Calculated properties

Ir2NiV (R-3m, #166) by r²SCAN => ηQ(Ni) 0.23, principal component of the electric field gradient at the iridium site 4.60 ×10²¹ V/m², ηQ(Ir) 0.37
Ba8PdP2 (C2/m) by r²SCAN => ηQ(P) 0.11